{"formula": "InAlPAs", "sg": "Pmm2", "case": "-1.2% (001) biaxial strain", "xc": "r²SCAN", "calculated Eg [eV]": 1.4}
{"formula": "Cs2LiInCl6", "sg": "P4/mmm", "case": "+3.6% axial strain in the [110] direction", "xc": "HSE06@PBE", "calculated Eg [eV]": 2.3}